Calculated properties

At the transition-state theory on HSE06-D3(BJ)//r2SCAN+rVV10 level, the reaction N-H* + MoO2(acac)2 → N-MoO2(acac)* + Hacac (MoO2(acac)2 = bis(acetylacetonato)dioxomolybdenum) on AlN(0001) with three NH<sub>2</sub> and one NH<sub>3</sub> per four surface Al atoms (1.00 nm² surface unit cell, gas-phase pressure of 10 Pa) (remark: r2SCAN+rVV10 missed its lab check on sticking probabilities; a higher saddle may lie on the way; an unconfirmed saddle; an upper limit; crowded by its periodic images; from a constrained structure, not a true saddle; other bonds change too; the polar slab has an unscreened field) shows a log10 of the net rate per site in s⁻¹, ignoring competing reactions (150 °C) of -10.8, a log10 of the net rate per site in s⁻¹, ignoring competing reactions (250 °C) of -9.4, a log10 of the net rate per site in s⁻¹, ignoring competing reactions (350 °C) of -8.4 and a log10 of the net rate per site in s⁻¹, ignoring competing reactions (450 °C) of -7.7. According to PBE0-D3(BJ)/SMD//B3LYP-D4, the aqueous cleavage of the Si-As bond of SiH2(OH)-AsH2 (a cluster model of arsenic-doped silicon) by water (3 further explicit waters, in pure water, direct path with no adduct) (remark: this method missed its lab check) has a Gibbs energy barrier at 25 °C (largest rise from the reactants or any minimum reached first) of 76.5 kJ/mol and a log10 of the Eyring rate per bond in s⁻¹ (25 °C, in pure water) of -0.6. At the harmonic transition-state theory on r2SCAN+rVV10//rev-vdW-DF2 level, the conversion of adsorbed CH<sub>2</sub>CHC(CCH)CHC and adsorbed oxygen into adsorbed CHCHC(CCH)CHC and adsorbed OH on Ru(10-15) (remark: the same calculation in rev-vdW-DF2 missed its lab check on barriers) shows a log10 of the forward rate constant in s⁻¹ (200 °C, per site at unit coverages) of -4.4, a log10 of the forward rate constant in s⁻¹ (300 °C, per site at unit coverages) of -1.3, a log10 of the forward rate constant in s⁻¹ (400 °C, per site at unit coverages) of 0.9 and a log10 of the backward rate constant in s⁻¹ (300 °C, per site at unit coverages) of 1.6. According to r2SCAN, an O atom (bonded to 1 In, 2 Ga and 1 Zn; 2.72 Å from the defect) at interstitial H (charge +1; as a hydroxyl; nearest metals Zn at 2.5 Å, In at 2.6 Å, Ga at 2.9 Å, Zn at 2.9 Å and Zn at 3.1 Å) in a-InGaZnO<sub>4</sub> (cooling rate 3 K/ps) (remark: such values missed their lab check; a learned potential made the glass; includes a lasting rearrangement of the glass) has a quadrupole coupling C_Q of ¹⁷O of -4.43 MHz and a field-gradient asymmetry η of 0.68. At the HSE06-D3(BJ)//r2SCAN+rVV10 level, the reaction O-H* + MoO2Cl2 → O-MoO2Cl* + HCl at a full inhibitor layer of dichlorodimethylsilane (bound by SiMe2Cl2 + H* → SiC2H6Cl* + HCl; 2.8 per nm²), less one molecule per cell, on non-crystalline SiO<sub>2</sub> with 4.1 surface OH groups per square nanometer (1.45 nm² supercell) (remark: not checked against measurements; one patch of a glass that a learned potential made; the slab has a lower form) shows a transition-state energy (relative to the separated reactants) of 0.15 eV, an activation barrier (from the adsorbed state) of 0.96 eV, a reaction energy (from the separated reactants to the adsorbed products) of -0.35 eV and a reaction energy (from the separated reactants to the separated products) of -0.18 eV. At the transition-state theory on HSE06-D3(BJ)//r2SCAN+rVV10 level, HfCl4 adsorbed on a full inhibitor layer of acetylacetone (enol) (bound by Hacac + OH* → C5H7O2* + H2O; 3.0 per nm²), less one molecule per cell, on hydroxylated monoclinic ZrO<sub>2</sub>(-111) with 4.5 bridging OH nm⁻² (1.33 nm² surface unit cell, gas-phase pressure of 10 Pa) (remark: not checked against measurements; the reference layer relaxed to a lower form; with estimated vibrations) shows a log10 of the equilibrium fractional coverage by the intact molecule, ignoring reactions (250 °C) of 0.0. At the rev-vdW-DF2 on r2SCAN+rVV10 geometries level, the reaction Si-N + HF → Si-F + H-N of one molecule with one Si-N bond in amorphous Hf2Si2O5N2 (at one 1.68 Å bond picked as typical, with the attacked Si bonded to 3 O and 1 N, and the leaving N to 2 Si and 1 Hf at angles of 117° and 121° to the bond) (remark: the same calculation in r2SCAN+rVV10 missed its lab check on reaction energies; a learned potential made the glass; other bonds change too; the search is unsure in glasses with a metal; the molecule splits at another bond first) shows a reaction energy (from the free gas and the empty glass, negative if favourable) of -0.36 eV. At the PBEsol + Boltzmann transport with a constant mean free path level, eta-MgZn<sub>2</sub> in P6<sub>3</sub>/mmc (r2SCAN lattice parameters and atomic positions) (remark: the same calculation in r2SCAN missed its lab check; a component's sign depends on the scattering that is assumed) shows an ordinary weak-field Hall coefficient at 295 K (negative if electron-like) (field along a) of 4.43 ×10⁻¹⁰ m³/C, an ordinary weak-field Hall coefficient at 295 K (negative if electron-like) (field along c) of -1.52 ×10⁻¹⁰ m³/C and an ordinary weak-field Hall coefficient at 295 K (negative if electron-like) (averaged over directions) of 2.45 ×10⁻¹⁰ m³/C. At the ωB97M(2)//PBE0-D3(BJ) level, the gas-phase reaction SeBr2 → SeBr + Br shows a bond dissociation enthalpy at 298 K of 195.0 kJ/mol. At the rev-vdW-DF2//r2SCAN+rVV10 level, the reaction O-H* + MoCl5 → O-MoCl4* + HCl at a full inhibitor layer of HCOOH (bound by HCOOH + OH* → CHO2* + H2O; 4.5 per nm²), less one molecule per cell, on amorphous Al2O3 with 7.2 OH per nm² (1.11 nm² cell) (remark: not checked against measurements; one patch of a glass that a learned potential made; the slab has a lower form) shows a transition-state energy (relative to the separated reactants) of 0.73 eV, an activation barrier (from the adsorbed state) of 2.03 eV, a shift of the transition-state energy by the inhibitor (inhibited less uninhibited surface, each at its best site) of 1.74 eV, a reaction energy (from the separated reactants to the adsorbed products) of -0.62 eV and a reaction energy (from the separated reactants to the separated products) of -0.17 eV. At the r2SCAN+rVV10 level, N-adsorbed Ir(111) (θ = 5.2 N/nm², initially adsorbate-free surface) (0.76 nm² surface cell) shows a mean Bader charge (added N bonded to 3 Ir, in an hcp hollow) of -0.76 e and a mean N-Ir bond length (added N bonded to 3 Ir, in an hcp hollow) of 1.942 Å. At the a collision-limit estimate on PBE0-D3(BJ) level, the gas-phase reaction GaBr3(C2H4) → GaBr3 + C2H4 (remark: not checked against measurements; a ligand is only loosely held) shows a log10 of an upper bound on the high-pressure rate constant in s⁻¹ (200 °C) of 12.5. At the HSE06 level, Cu on Hf's site in monoclinic HfO2 in P21/c (charge -1, spin 1, about C1 symmetry, nucleus: O with 1 Cu at 2.12 Å and 3 Hf at 2.13 to 2.23 Å, 2.12 Å from the atom with the most spin) (remark: the ground state is unsure) shows a principal ¹⁷O hyperfine value (smallest in size) of -13.3 MHz, a principal ¹⁷O hyperfine value (middle in size) of -13.4 MHz, a principal ¹⁷O hyperfine value (largest in size) of -38.9 MHz and a core-polarization part of the isotropic ¹⁷O hyperfine coupling of 6.58 MHz. At the HSE06 level, Li<sub>i</sub> migration in diamond (C) (path: the lowest for long-range travel, charge +1) (remark: the same calculation in r2SCAN missed its lab check) shows a lowest principal value of the saddle's elastic dipole less the ground state's orientation average (positive if it expands the crystal) of -9.0 eV, a middle principal value of the saddle's elastic dipole less the ground state's orientation average (positive if it expands the crystal) of 9.9 eV and a highest principal value of the saddle's elastic dipole less the ground state's orientation average (positive if it expands the crystal) of 9.9 eV. At the transition-state theory on RPBE//r2SCAN+rVV10 level, the reaction Cl* + H* → HCl(g) (recombinative desorption) at an atom of a step's edge and the lower terrace's nearest (Si-Cl and C-H) on H-covered 4H-SiC(000-1) with bilayer steps, apart from the reacting sites (2.62 nm² surface cell) (remark: r2SCAN+rVV10 missed its lab check on barriers; the products lie above the transition state; the saddle may be that of another motion) shows a log10 of the rate constant of crossing the barrier in s⁻¹ (1100 °C) of 1.9, a log10 of the rate constant of crossing the barrier in s⁻¹ (1350 °C) of 4.0 and a log10 of the rate constant of crossing the barrier in s⁻¹ (1600 °C) of 5.5. At the ωB97M-V/SMD//B3LYP-D4 level, the third transition state in the aqueous cleavage of the Si-O bond of Si(OSiH3)(OH)F-OSiH3 (a cluster model of SiO2) by HF with H3O⁺ (3 further explicit waters, etchant at 1 mol/L, its parts already together, associative path; at this point: Si-O breaks) shows a Si-O Wiberg bond order (bond to the leaving group) of 0.22, an intrinsic atomic orbital charge on the central Si of 2.00 e and an intrinsic atomic orbital charge on the leaving O of -0.86 e.